Computed values

wurtzite AlN (space group P63mc), vacancy of N next to interstitial H, in its lowest form at each charge; HSE06 hybrid DFT (remark: not checked against measurements); CTL (0/-1) referenced to the valence band edge, cell volume changed hydrostatically by -1.5% 4.793 eV; CTL (0/-1) referenced to the valence band edge, cell volume changed hydrostatically by +1.5% 4.751 eV; Fermi level above E_V at which the stable charge state changes between 0 and -1, with -2% biaxial strain in the (001) plane 4.847 eV; Fermi level above E_V at which the stable charge state changes between 0 and -1, with +2% biaxial strain in the (001) plane 4.606 eV; defect level E(0/-1) − E_v in the most stable orientation, uniaxially stressed along [100] to -1% strain 4.779 eV; defect level E(0/-1) − E_v in the most stable orientation, uniaxially stressed along [100] to +1% strain 4.729 eV